Q: What does rev-vdW-DF2 give for splitting of Hf(NH)Cl4* into HfCl4* + NH* on the mixed hafnium/nitrogen-terminated HfN(100) surface (remark: the program warned about an electronic state; the barrier may be too low, as DFT didn't follow the whole path)?
A: The breaking Hf-N bond distance at the TS is 3.01 Å, the ν_imag of the transition state (magnitude, slab frozen) is 32 cm⁻¹, the Bader charge on the adsorbate in the transition state (net) is -1.74 e and the zero-point vibrational energy correction to the forward reaction barrier is -0.02 eV.